With r2SCAN-L, we obtain for N2 Se1 Ti2 (space group C2/m) a D(E) averaged from about 0.4 eV below to about 0.4 eV above E_F of 0.149 states/eV per atom.
Calculations on a neutral gallium-on-titanium antisite defect (next to 3 As, 3 Ga and 2 Ti) in As3 Ga3 Ti10 (space group P-62m) (cell size N_atoms = 48) with HSE12 yield a D(E) averaged from about 0.4 eV below to about 0.4 eV above E_F of 0.389 states/eV per atom.